compound	symmetry	case	theory	remark	result
perovskite calcium metaplumbate	-	n-type carriers	HSE06 + spin-orbit coupling	-	thermopower S with 1e+18 carriers/cm³ at 600 K -472 μV/K; thermopower S with 1e+19 carriers/cm³ at 600 K -277 μV/K; thermopower S with 1e+20 carriers/cm³ at 600 K -110 μV/K
Cu2ZnSnS4	P-42c	holes	HSE06 + spin-orbit coupling	-	thermopower S with 1e+18 carriers/cm³ at 300 K 570 μV/K; thermopower S with 1e+19 carriers/cm³ at 300 K 376 μV/K; thermopower S with 1e+20 carriers/cm³ at 300 K 200 μV/K; thermopower S with 1e+21 carriers/cm³ at 300 K 61 μV/K
double perovskite Ba2LuRuO6	-	at 600 kelvin	r2SCAN	-	cutoff frequency for 50% of the phonon heat transport 71 cm⁻¹; cutoff frequency for 90% of the phonon heat transport 188 cm⁻¹
La3WN5	I4/mcm	hole carriers	HSE06 + spin-orbit coupling	-	maximum PF/τ at 300 K 30 ×10¹⁰ W/(m K² s); maximum PF/τ at 600 K 69 ×10¹⁰ W/(m K² s); maximum PF/τ at 900 K 98 ×10¹⁰ W/(m K² s)
K2FeF5	C2/m	-	r2SCAN+U	-	RMS atomic displacement (K, a axis, 298 K) 0.114 Å; b-axis RMS displacement of K at 298 K 0.133 Å; root mean square atomic displacement (K, ∥ c, 298 K) 0.130 Å; RMS atomic displacement (Fe, a axis, 298 K) 0.094 Å; b-axis RMS displacement of Fe at 298 K 0.089 Å; root mean square atomic displacement (Fe, ∥ c, 298 K) 0.090 Å
GeV2O6	P-1	-	r2SCAN+U and HSE06	-	static dielectric constant 28
Na2SnTeO6	P2_1/c	n-type carriers	HSE06 + spin-orbit coupling	-	thermopower S with 1e+18 carriers/cm³ at 300 K -387 μV/K; thermopower S with 1e+19 carriers/cm³ at 300 K -197 μV/K; thermopower S with 1e+20 carriers/cm³ at 300 K -61 μV/K
kurgantaite (SrCaB5O9Cl·H2O)	-	-	r2SCAN	-	maximum longitudinal piezoelectric modulus e 1.02 C/m²; highest longitudinal piezoelectric charge constant d 9.6 pC/N; largest piezoelectric shear constant d 18.2 pC/N; absolute value of the hydrostatic piezoelectric modulus d_h 6.5 pC/N; longitudinal g_max 111 mV m/N; maximum thickness-mode electromechanical coupling coefficient k_t² 9.9 %
gamma-TiCu	P4/nmm	-	r2SCAN	-	intraband plasma frequency Ω_p 4.3 eV; rms Fermi velocity √⟨v_F²⟩ 0.41 ×10⁶ m/s; logarithmic average phonon frequency ω_log 20 meV; ħω̄_2 24 meV; λ⟨(ħω)²⟩ 180 meV²; median phonon energy weighted by α²F(ω)/ω 22 meV
AuAsO3	C2/m	-	r2SCAN + spin-orbit coupling	The undoped crystal's own electrons and holes change the coefficient by 10 μV/K or more up to 10²⁰ per cm³ at 300 K, up to 10²⁰ at 600 K and up to 10²¹ at 900 K, and the second set's often at heavier doping and lower temperature too. Those values, of which some even have their sign reversed, hang on the overlap, and on giving electrons and holes the same relaxation time. r2SCAN can close a real gap. HSE06 gives these bands a gap of 0.30 eV	S_undoped(300 K) with DOS scattering -15 μV/K; S_undoped(600 K) with DOS scattering -59 μV/K; S_undoped(900 K) with DOS scattering -83 μV/K
Pr3Si2O8Cl	C2/c	at 600 kelvin	r2SCAN	-	κ_L ∥ a (within one 100 nm grain) 1.0 W m⁻¹ K⁻¹; lattice thermal conductivity along the b axis within a single 100 nm grain 0.99 W m⁻¹ K⁻¹; κ_L along c in a single 100 nm grain 1.3 W m⁻¹ K⁻¹
Ca4GeSi	R-3m	-	HSE06 + spin-orbit coupling	-	intrinsic carrier concentration at 600 K 3.2e+16 per cm³; intrinsic carrier concentration at 900 K 1.4e+18 per cm³
Ga2TeS4	I4/m	-	r2SCAN+rVV10 and r2SCAN	-	wavenumber of the most intense infrared band 176 cm⁻¹; maximum IR mode intensity 1179 km/mol; total infrared intensity 3215 km/mol; frequency of the highest polar LO mode 368 cm⁻¹
ZrMnSi	Pnma	-	r2SCAN	-	RMS atomic displacement (Zr, a axis, 298 K) 0.058 Å; b-axis RMS displacement of Zr at 298 K 0.061 Å; root mean square atomic displacement (Zr, ∥ c, 298 K) 0.060 Å; RMS atomic displacement (Mn, a axis, 298 K) 0.068 Å; b-axis RMS displacement of Mn at 298 K 0.069 Å; root mean square atomic displacement (Mn, ∥ c, 298 K) 0.063 Å
LiAg3O2	Ibam	-	r2SCAN	-	upper limit of the phonon spectrum 533 cm⁻¹; highest zone-center longitudinal optical phonon frequency 533 cm⁻¹; mean phonon frequency 241 cm⁻¹; Debye temperature from the mean phonon frequency 462 K; largest phonon DOS gap 47 cm⁻¹; E_ZPE 44.8 meV per atom
Ca2Ga2Se2S3	P-3m1	-	r2SCAN+rVV10	without LO-TO splitting	top zone-centre optical mode 467 cm⁻¹